Calculated properties

Task: estimate the MACE-MPA-0 (machine-learned potential) result for Nb2SSeTe2 in P3m1 (P3m1 order with 4% unlike pairs) (remark: doubtful: it includes the strain energy of another functional's geometry).
Answer: energy measured from that of the P3m1 ordering with an unlike-pair fraction of 8% 3.527 meV/atom